Simulation summary

Compound; Symmetry; Case; Theory; Remark; Formation energy per atom [eV/atom]; experiment
Fe3V2Sn3; Ibam; -; PBE; -; 0.2; -
Al2SbAs; Pmn21; -; r²SCAN; -; -0.4; -
Na3ScF2Br4; I4/mmm; -; MS2; doubtful: it includes the strain energy of another functional's geometry; -2.2; -
Nb2Se8I; I422; -; TPSS; doubtful: it includes the strain energy of another functional's geometry; -0.6; -
NbCuCoAg; Pmmm; -; MACE-MPA-0 (machine-learned potential); -; 0.2; -
BiSb3S2Te4; R3m; -; PBE+D3(BJ); -; -0.2; -
Y2CoSb2; P63/mmc; -; PBE; -; -0.8; -
EuAg2O2; I41/amd; -; PBE+U; -; -1.4; -
HfTaTi2Si4; Pm; -; PET-OMAD-S (machine-learned potential); -; -0.8; -
RhIr5Al6; P4/mmm; -; PBEsol; -; -1.0; -
V9FeC6; I4/m; -; PBE; -; -0.3; -
AgCuCl2; P3m1; -; r²SCAN; -; -0.6; -
Li8TiO6; P63cm; -; LDA; -; -2.4; -
ScGaN2; P3m1; -; PW91; -; -1.0; -
In4N3Sb; Pmm2; -; r²SCAN; -; 0.1; -
PbBi2SnO6; R32; -; r²SCAN; doubtful: it includes the strain energy of another functional's geometry; -1.2; -
CdIn2GeO6; P-6m2; -; PBEsol; -; -1.4; -
Ba2CuS3; P-6; -; PBE; -; -1.1; -
WReS2Te2; P-6m2; -; PBE+D3(BJ); -; -0.3; -
cubic perovskite lead(II) titanate; -; optimization started from an orthorhombic Pmmm cell; MS2; doubtful: it includes the strain energy of another functional's geometry; -2.5; PbTiO3 (distorted CaTiO3 type, P4mm): formation enthalpy = -286.5 kcal/mol (298 K)
Sn3Ge3Si4; Imm2; -; PBE; -; 0.1; -
AlGaSb2; P4/mmm; -; SevenNet-l3i5 (machine-learned potential); -; 0.0; -
HfTaN; Pmn21; Pmn21 order with 42% unlike pairs; PBEsol; -; -1.2; -
YSc3Al2N6; P3m1; P3m1 ordering, 8% unlike pairs; PBEsol; doubtful: it includes the strain energy of another functional's geometry; -1.7; -